When the (11-20) surface of TaNbCP [P-6m2] (6.1 Å film) is calculated with GGA-PBEsol (remark: doubtful: the cells may differ in a second way, such as a distortion that only some of them made, so their differences needn't come from the stated change), the surface formation energy is 0.6 J m-2.
We ran PET-OMat-S (machine-learned potential) on the NaCr2S4(110) surface [P2/m] (film thickness 14.9 Å) and found that its surface formation energy is 0.4 J m-2.